First-principles data

- diamond cubic elemental silicon (space group #227), iron–aluminum defect pair (Fe<sub>i</sub>–Al<sub>Si</sub>), net spin 4 μB at charge +1 and 3 μB at charge 0: DD-r2SCAN (remark: such values missed their lab check) Franck–Condon relaxation energy in charge state +1 after a vertical transition from charge state 0 0.10 eV, Huang–Rhys factor S for relaxation in charge state +1 from the geometry of charge state 0 5.4, effective phonon energy ħΩ in charge state +1, along the +1/0 configuration coordinate 18 meV, Franck–Condon relaxation energy in charge state 0 after a vertical transition from charge state +1 0.11 eV, Huang–Rhys factor S for relaxation in charge state 0 from the geometry of charge state +1 6.3, effective phonon energy ħΩ in charge state 0, along the +1/0 configuration coordinate 18 meV
- m-zirconium oxide, arsenic replacing oxygen (As<sub>O</sub>), on the O site with 3 Zr neighbours at a mean 2.09 Å, net spin 1 μB at charge +6 and 0 μB at charge +5, in a metastable form at charge +5: HISS (remark: it has rearranged away from the named sites; one charge is never the lowest (negative U); an unsure charge correction; such values missed their lab check) Franck–Condon relaxation energy in charge state +6 after a vertical transition from charge state +5 1.45 eV, Huang–Rhys factor S for relaxation in charge state +6 from the geometry of charge state +5 44, effective phonon energy ħΩ in charge state +6, along the +6/+5 configuration coordinate 29 meV, Franck–Condon relaxation energy in charge state +5 after a vertical transition from charge state +6 1.75 eV, Huang–Rhys factor S for relaxation in charge state +5 from the geometry of charge state +6 51, effective phonon energy ħΩ in charge state +5, along the +6/+5 configuration coordinate 31 meV
- wurtzite aluminium nitride (space group #186), palladium replacing aluminum (Pd<sub>Al</sub>), net spin 2 μB at charge +1 and 3 μB at charge 0: HISS (remark: such values missed their lab check) Franck–Condon relaxation energy in charge state +1 after a vertical transition from charge state 0 0.67 eV, Huang–Rhys factor S for relaxation in charge state +1 from the geometry of charge state 0 15, effective phonon energy ħΩ in charge state +1, along the +1/0 configuration coordinate 37 meV, Franck–Condon relaxation energy in charge state 0 after a vertical transition from charge state +1 0.75 eV, Huang–Rhys factor S for relaxation in charge state 0 from the geometry of charge state +1 16, effective phonon energy ħΩ in charge state 0, along the +1/0 configuration coordinate 39 meV
- ordered Hf<sub>0.5</sub>Zr<sub>0.5</sub>O<sub>2</sub> (space group #7), hydrogen–carbon defect pair (H<sub>i</sub>–C<sub>O</sub>), on the O site with 2 Hf + 1 Zr neighbours at a mean 2.11 Å, net spin 1 μB at charge +2 and 0 μB at charge +1, in a metastable form at charge +1: HSE06 (remark: it has rearranged away from the named sites; one charge is never the lowest (negative U); such values missed their lab check) Franck–Condon relaxation energy in charge state +2 after a vertical transition from charge state +1 1.10 eV, Huang–Rhys factor S for relaxation in charge state +2 from the geometry of charge state +1 23, effective phonon energy ħΩ in charge state +2, along the +2/+1 configuration coordinate 41 meV, Franck–Condon relaxation energy in charge state +1 after a vertical transition from charge state +2 1.10 eV, Huang–Rhys factor S for relaxation in charge state +1 from the geometry of charge state +2 25, effective phonon energy ħΩ in charge state +1, along the +2/+1 configuration coordinate 38 meV
- α-quartz silicon dioxide (space group #154), vacancy–aluminum defect pair (V<sub>O</sub>–Al<sub>Si</sub>), net spin 0 μB at charge +1 and 1 μB at charge 0, in a metastable form at charge +1: HSE06 (remark: it has rearranged away from the named sites; one charge is never the lowest (negative U); such values missed their lab check) Franck–Condon relaxation energy in charge state +1 after a vertical transition from charge state 0 3.02 eV, Franck–Condon relaxation energy in charge state 0 after a vertical transition from charge state +1 2.84 eV
- α-aluminium oxide (space group #167), cobalt replacing aluminum (Co<sub>Al</sub>), net spin 0 μB at charge 0 and 1 μB at charge -1, in a metastable form at charge -1: HSE06 (remark: a lower electronic state was found; such values missed their lab check) Franck–Condon relaxation energy in charge state 0 after a vertical transition from charge state -1 1.44 eV, Huang–Rhys factor S for relaxation in charge state 0 from the geometry of charge state -1 19, effective phonon energy ħΩ in charge state 0, along the 0/-1 configuration coordinate 69 meV, Franck–Condon relaxation energy in charge state -1 after a vertical transition from charge state 0 1.49 eV, Huang–Rhys factor S for relaxation in charge state -1 from the geometry of charge state 0 20, effective phonon energy ħΩ in charge state -1, along the 0/-1 configuration coordinate 66 meV
- beta-trisilicon tetranitride, technetium replacing silicon (Tc<sub>Si</sub>), net spin 0 μB at charge -1 and 1 μB at charge -2: DD-r2SCAN (remark: a lower electronic state was found; such values missed their lab check) Franck–Condon relaxation energy in charge state -1 after a vertical transition from charge state -2 0.95 eV, Huang–Rhys factor S for relaxation in charge state -1 from the geometry of charge state -2 22, effective phonon energy ħΩ in charge state -1, along the -1/-2 configuration coordinate 37 meV, Franck–Condon relaxation energy in charge state -2 after a vertical transition from charge state -1 0.81 eV, Huang–Rhys factor S for relaxation in charge state -2 from the geometry of charge state -1 19, effective phonon energy ħΩ in charge state -2, along the -1/-2 configuration coordinate 35 meV
- 4H-carborundum (space group #186), vacancy–carbon defect pair (V<sub>Si</sub>–C<sub>Si</sub>), on the hexagonal site of Si and the quasi-cubic site of Si, net spin 2 μB at charge -2 and 1 μB at charge -3: DD-r2SCAN (remark: the spin is unsure; such values missed their lab check) Franck–Condon relaxation energy in charge state -2 after a vertical transition from charge state -3 0.36 eV, Huang–Rhys factor S for relaxation in charge state -2 from the geometry of charge state -3 4.8, effective phonon energy ħΩ in charge state -2, along the -2/-3 configuration coordinate 67 meV, Franck–Condon relaxation energy in charge state -3 after a vertical transition from charge state -2 0.38 eV, Huang–Rhys factor S for relaxation in charge state -3 from the geometry of charge state -2 4.9, effective phonon energy ħΩ in charge state -3, along the -2/-3 configuration coordinate 72 meV
- m-hafnium dioxide, vacancy–aluminum defect pair (V<sub>O</sub>–Al<sub>Hf</sub>), on the O site with 4 Hf neighbours at a mean 2.20 Å, net spin 1 μB at charge 0 and 0 μB at charge -1, in a metastable form at charge 0: r²SCAN (remark: such values missed their lab check) Franck–Condon relaxation energy in charge state 0 after a vertical transition from charge state -1 0.95 eV, Huang–Rhys factor S for relaxation in charge state 0 from the geometry of charge state -1 28, effective phonon energy ħΩ in charge state 0, along the 0/-1 configuration coordinate 27 meV, Franck–Condon relaxation energy in charge state -1 after a vertical transition from charge state 0 0.93 eV, Huang–Rhys factor S for relaxation in charge state -1 from the geometry of charge state 0 27, effective phonon energy ħΩ in charge state -1, along the 0/-1 configuration coordinate 28 meV